First-principles data

Pt (platinum) (Fm$\bar{3}$m, cubic), interstitial chlorine (Cl$_{\mathrm{i}}$), p(Cl$_{2}$) = 1 bar, compound formation neglected by r2SCAN+rVV10 on rescaled r2SCAN geometries (remark: not checked against measurements; run without spin, though r2SCAN would give the crystal moments; the small cell strains the interstitial, raising its energy) -> log10 of the equilibrium concentration of dissolved Cl in atoms per host atom at 100 °C -76.3, log10 of the equilibrium concentration of dissolved Cl in atoms per host atom at 400 °C -44.4, log10 of the equilibrium concentration of dissolved Cl in atoms per host atom at 800 °C -29.6
Mo (molybdenum) (Im$\bar{3}$m, cubic), interstitial chlorine (Cl$_{\mathrm{i}}$), p(Cl$_{2}$) = 1 bar, compound formation neglected by PBEsol on rescaled r2SCAN geometries (remark: not checked against measurements) -> log10 of the equilibrium concentration of dissolved Cl in atoms per host atom at 100 °C -83.0, log10 of the equilibrium concentration of dissolved Cl in atoms per host atom at 400 °C -47.9, log10 of the equilibrium concentration of dissolved Cl in atoms per host atom at 800 °C -31.5
RuAl (ruthenium aluminide) (Pm$\bar{3}$m, cubic), interstitial chlorine (Cl$_{\mathrm{i}}$), in 1 bar HCl + 1 bar H$_{2}$, provided no compound precipitates by RPBE on rescaled r2SCAN geometries (remark: not checked against measurements) -> log10 of the equilibrium concentration of dissolved Cl in atoms per host atom at 100 °C -84.6, log10 of the equilibrium concentration of dissolved Cl in atoms per host atom at 400 °C -49.3, log10 of the equilibrium concentration of dissolved Cl in atoms per host atom at 800 °C -32.8
AlOs (Pm$\bar{3}$m, cubic), interstitial chlorine (Cl$_{\mathrm{i}}$), p(Cl$_{2}$) = 1 bar, compound formation neglected by DFT (r2SCAN) (remark: not checked against measurements) -> log10 of the equilibrium concentration of dissolved Cl in atoms per host atom at 100 °C -86.1, log10 of the equilibrium concentration of dissolved Cl in atoms per host atom at 400 °C -49.9, log10 of the equilibrium concentration of dissolved Cl in atoms per host atom at 800 °C -33.0
Ru (ruthenium) (P6$_{3}$/mmc, hexagonal), Cl trapped at a vacancy, equilibrium vacancies, 1 bar HCl + 1 bar H$_{2}$, compound formation excluded by RPBE on rescaled r2SCAN geometries (remark: not checked against measurements) -> log10 of the equilibrium concentration of dissolved Cl in atoms per host atom at 100 °C -68.8, log10 of the equilibrium concentration of dissolved Cl in atoms per host atom at 400 °C -40.2, log10 of the equilibrium concentration of dissolved Cl in atoms per host atom at 800 °C -26.8
CoAl (Pm-3m), interstitial Cl, under 1 bar of Cl2, if no compound forms by RPBE on rescaled r2SCAN geometries (remark: not checked against measurements; run without spin, though r2SCAN would give the crystal moments; the small cell strains the interstitial, raising its energy) -> log10 of the equilibrium concentration of dissolved Cl in atoms per host atom at 100 °C -99.9, log10 of the equilibrium concentration of dissolved Cl in atoms per host atom at 400 °C -57.3, log10 of the equilibrium concentration of dissolved Cl in atoms per host atom at 800 °C -37.5
Pd (palladium) (Fm$\bar{3}$m, cubic), interstitial chlorine (Cl$_{\mathrm{i}}$), p(Cl$_{2}$) = 1 bar, compound formation neglected by DFT (r2SCAN) (remark: not checked against measurements; run without spin, though r2SCAN would give the crystal moments) -> log10 of the equilibrium concentration of dissolved Cl in atoms per host atom at 100 °C -47.1, log10 of the equilibrium concentration of dissolved Cl in atoms per host atom at 400 °C -28.3, log10 of the equilibrium concentration of dissolved Cl in atoms per host atom at 800 °C -19.5
Al$_{3}$Sc (scandium trialuminide) (Pm$\bar{3}$m, cubic), interstitial chlorine (Cl$_{\mathrm{i}}$), p(Cl$_{2}$) = 1 bar, compound formation neglected by DFT (r2SCAN) (remark: not checked against measurements) -> log10 of the equilibrium concentration of dissolved Cl in atoms per host atom at 100 °C -49.0, log10 of the equilibrium concentration of dissolved Cl in atoms per host atom at 400 °C -28.7, log10 of the equilibrium concentration of dissolved Cl in atoms per host atom at 800 °C -19.2